{"compound": "diamond cubic Si", "system": "osmium at an interstitial site (Os_i), charge 0, spin 1, about Td symmetry, nucleus: Si with 4 Si at 2.35 to 2.36 Å, 4.51 Å from the atom with the most spin, mean of 12 alike", "method": "HSE06", "net spin within the atom's Voronoi cell [electrons]": 0.015, "local s-channel spin population (PAW-sphere projection) [electrons]": 0.003, "atomic p spin population ρp (PAW sphere) [electrons]": 0.005}